orthorhombic Li5CuS3 (Imm2), Ni substitutional on Cu | the study of a defect (r²SCAN, against HSE06's band edges) | defect's formation energy in mid-gap, under the growth that favours it: 0.96 eV
orthorhombic HgZn2Te3 (Imm2), H interstitial | the study of a defect (r²SCAN+rVV10, against HSE06's band edges) | defect's formation energy in mid-gap, under the growth that favours it: 1.85 eV
tetragonal ordered Mg0.2Cd0.8S (I-4), P substitutional on S | the study of a defect (r²SCAN+rVV10, against HSE06's band edges, with one trapped carrier's self-interaction removed) | defect's formation energy in mid-gap, under the growth that favours it: 1.19 eV
half-Heusler LiMgAs, Ge substitutional on As | the study of a defect (r²SCAN+rVV10, against HSE06's band edges, with one trapped carrier's self-interaction removed) | defect's formation energy in mid-gap, under the growth that favours it: 0.70 eV
tetragonal MgHfN2 (I41/amd), H interstitial | the study of a defect (r²SCAN, against HSE06's band edges) | defect's formation energy in mid-gap, under the growth that favours it: 0.93 eV
cubic Ag4(SO4)Te (P213), N substitutional on O | the study of a defect (r²SCAN, against HSE06's band edges) | defect's formation energy in mid-gap, under the growth that favours it: 3.48 eV
cubic GeO2 (Pa-3), Ga substitutional on Ge | the study of a defect (r²SCAN, against HSE06's band edges, with one trapped carrier's self-interaction removed) | defect's formation energy in mid-gap, under the growth that favours it: 2.01 eV
trigonal Be2Al3PN6 (P31m), Co interstitial | the study of a defect (r²SCAN, against HSE06's band edges) | defect's formation energy in mid-gap, under the growth that favours it: 4.84 eV | mid-gap cost of interstitial Co from its element: 4.78 eV
orthorhombic LaCu3Se3 (Pnma), H interstitial | the study of a defect (r²SCAN, against HSE06's band edges) | defect's formation energy in mid-gap, under the growth that favours it: 1.56 eV
monoclinic ordered ZnTe0.8Se0.2 (P21), Sb substitutional on Te | the study of a defect (r²SCAN, against HSE06's band edges, with one trapped carrier's self-interaction removed) | defect's formation energy in mid-gap, under the growth that favours it: 0.19 eV
trigonal PbTiI6 (P-3m1), H interstitial | the study of a defect (r²SCAN+rVV10, against HSE06's band edges) | defect's formation energy in mid-gap, under the growth that favours it: 1.90 eV | formation energy of interstitial H⁺ at the valence-band top: 0.66 eV
Zn4TeSe3 (P3m1), interstitial H | the study of a defect (r²SCAN+rVV10, against HSE06's band edges) | defect's formation energy in mid-gap, under the growth that favours it: 2.22 eV
orthorhombic MgInSnAs3 (Imm2), Ge substitutional on As | the study of a defect (r²SCAN+rVV10, against HSE06's band edges) | defect's formation energy in mid-gap, under the growth that favours it: 0.80 eV
tetragonal Al2PI2Br (I-4), Te substitutional on I | the study of a defect (r²SCAN, against HSE06's band edges) | defect's formation energy in mid-gap, under the growth that favours it: 0.67 eV
Y3As5O12 (R3), N on O's site | the study of a defect (r²SCAN, against HSE06's band edges, with one trapped carrier's self-interaction removed) | defect's formation energy in mid-gap, under the growth that favours it: 1.21 eV
monoclinic CdAl2SiP4 (Pc), Ag substitutional on Cd | the study of a defect (r²SCAN+rVV10, against HSE06's band edges) | defect's formation energy in mid-gap, under the growth that favours it: 0.29 eV